C12H13NO4 (space group P-1) was studied in r2SCAN+rVV10, where its bulk modulus equals 12 GPa. Within r²SCAN, TiCr2Mn (space group F-43m) is found to have a bulk modulus of 97 GPa.